{"compound": "LiZrIrGe", "space_group": "F-43m", "method": "DFT (PBEsol)", "elastic tensor component C44 [GPa]": 105.1, "Poisson's ratio (Hill)": 0.299, "isotropic aggregate VP [km s⁻¹]": 5.111, "isotropic aggregate VS [km s⁻¹]": 2.735, "ΘD (elastic) [K]": 368.7}